DFT results

Within r2SCAN+rVV10, tetrahydrofuran adsorbed on hydroxylated α-Al2O3(0001), with 15.3 bridging OH per nm² (adsorbed without dissociation, 0.73/nm²) is found to have a smallest H-acceptor separation among surface-donated O-H···O hydrogen bonds of 1.83 Å and a largest change in C-C bond length on adsorption of 0.018 Å.

Within r2SCAN+rVV10, NH3 on hydroxylated α-cristobalite SiO2(101) with 4.9 Q3 silanols per nm² (adsorbed without dissociation, 0.61/nm²) is found to have a shortest H···N hydrogen-bond distance (surface O-H donor) of 1.61 Å and a largest N-H bond length change upon adsorption of 0.005 Å.

Within r2SCAN+rVV10, HCOOH on TiN(111) with θ(O) = 1 ML in the next N lattice positions and θ(H) = 1/3 ML on top of the O (adsorbed without dissociation, 1.08/nm²) (remark: an idealized termination) is found to have a H-bond distance (shortest), adsorbate O-H donor, H···O acceptor of 1.53 Å, a largest O-H bond length change upon adsorption of 0.054 Å, a largest C-O bond length change upon adsorption of -0.035 Å and a largest C-H bond length change upon adsorption of 0.000 Å.

Within r2SCAN+rVV10, Si(OEt)4 adsorbed on Si(100)-(2×1), with one NH2 and one H on each dimer, and every NH2 on the same side of the row (adsorbed without dissociation, 0.85/nm²) is found to have a shortest H···O hydrogen-bond distance (surface N-H donor) of 2.11 Å, a largest C-O bond length change upon adsorption of 0.017 Å and a largest Si-O bond length change upon adsorption of 0.014 Å.

NH2 adsorbed on 4H-SiC(0001), with one OH on each top Si atom (coverage 1.02 per nm², intact) was studied in r2SCAN+rVV10 (remark: an idealized termination), where its shortest H···N hydrogen-bond distance (surface O-H donor) equals 1.67 Å and its largest N-H bond length change upon adsorption equals -0.005 Å.

Within r2SCAN+rVV10, MeCHO adsorbed on β-Si3N4(0001) with 6.0 NH2 and 6.0 NH per nm² (coverage 0.67 per nm², intact) (remark: at best metastable, as a reacted form is lower in r2SCAN+rVV10) is found to have a shortest H···O hydrogen-bond distance (surface N-H donor) of 2.26 Å, a largest change in C-C bond length on adsorption of -0.007 Å, a largest C-O bond length change upon adsorption of 0.006 Å and a largest C-H bond length change upon adsorption of 0.003 Å.

aniline adsorbed on hydroxylated wurtzite ZnO(10-10), with 3.0 terminal OH, 3.0 bridging OH and 3.0 H2O per nm² (adsorbed without dissociation, 0.75/nm²) was studied in r2SCAN+rVV10, where its shortest H···N hydrogen-bond distance (surface O-H donor) equals 1.71 Å, its largest N-H bond length change upon adsorption equals 0.024 Å and its largest C-N bond length change upon adsorption equals 0.010 Å.